First-principles data

[r2SCAN, of the electrons alone, at long wavelengths] tetragonal CaLi2O4Si (I-42m): refractive index = 1.703, optical anisotropy Δn = 0.021
[r2SCAN, of the electrons alone, at long wavelengths] rhombohedral BaCl3Li (R-3c): refractive index = 1.756, optical anisotropy Δn = 0.014
[r2SCAN, of the electrons alone] MgAl2S4 (Fd-3m): refractive index = 2.255, optical anisotropy Δn = 0.000
[r2SCAN, of the electrons alone, at long wavelengths] trigonal KLa4NbO15Ti3 (P-3): refractive index = 2.335, optical anisotropy Δn = 0.107
[r2SCAN, of the electrons alone, at long wavelengths] tetragonal HfO4Zr (I4_1/a): refractive index = 2.214, optical anisotropy Δn = 0.120
[r2SCAN, of the electrons alone, at long wavelengths] Er4Hf3O12 (P-1): refractive index = 2.019, optical anisotropy Δn = 0.047
[r2SCAN, of the electrons alone] BeB2S4 (Pna21): refractive index = 2.453, optical anisotropy Δn = 0.070
[r2SCAN, of the electrons alone, at long wavelengths] BiAsO4 (I41/a): refractive index = 2.230, optical anisotropy Δn = 0.037; vs experiment: refractive index = 2.2 (β, at 589 nm, only one index listed)
[PBEsol, of the electrons alone, at long wavelengths] rhombohedral F6Mg2NaRb (R3): refractive index = 1.453, optical anisotropy Δn = 0.001
[r2SCAN, of the electrons alone] monoclinic CsPdPtSe3 (C2/m): refractive index = 2.943, optical anisotropy Δn = 1.235
[r2SCAN, of the electrons alone, at long wavelengths] cubic Na3O4Ta (I-43m): refractive index = 1.747, optical anisotropy Δn = 0.000
[r2SCAN, of the electrons alone, at long wavelengths] orthorhombic Ca2MgNP (Ima2): refractive index = 2.659, optical anisotropy Δn = 0.044
[r2SCAN, of the electrons alone, at long wavelengths] rhombohedral MoNaO6Ta (R3): refractive index = 2.293, optical anisotropy Δn = 0.100
[r2SCAN, of the electrons alone, at long wavelengths] tetragonal BrOSc (P4/nmm): refractive index = 2.064, optical anisotropy Δn = 0.286
[r2SCAN, of the electrons alone, at long wavelengths] monoclinic NaO3RbSi (Pc): refractive index = 1.575, optical anisotropy Δn = 0.026
[r2SCAN, of the electrons alone, at long wavelengths] monoclinic Ga2Se2Te (Cc): refractive index = 2.767, optical anisotropy Δn = 0.095
[r2SCAN, of the electrons alone, at long wavelengths] rhombohedral O12Rb4SbTa3 (R3m): refractive index = 2.168, optical anisotropy Δn = 0.007
[r2SCAN, of the electrons alone] NaCuCdS2 (P3m1): refractive index = 2.467, optical anisotropy Δn = 0.375
[r2SCAN, of the electrons alone, at long wavelengths] tetragonal F6HfHg (I4/m): refractive index = 1.484, optical anisotropy Δn = 0.001
[r2SCAN, of the electrons alone, at long wavelengths] trigonal F6PbRb2 (P-3m1): refractive index = 1.500, optical anisotropy Δn = 0.025
[r2SCAN, of the electrons alone, at long wavelengths] tetragonal LiO6ReSr2 (I4/m): refractive index = 2.080, optical anisotropy Δn = 0.007
[r2SCAN, of the electrons alone, at long wavelengths] rhombohedral Ba2O6PbTi (R-3m): refractive index = 2.401, optical anisotropy Δn = 0.017
[r2SCAN, of the electrons alone] orthorhombic PRhS (Pca2_1): refractive index = 3.900, optical anisotropy Δn = 0.018
[r2SCAN, of the electrons alone, at long wavelengths] orthorhombic B2CsNbO6 (Pmn2_1): refractive index = 1.799, optical anisotropy Δn = 0.074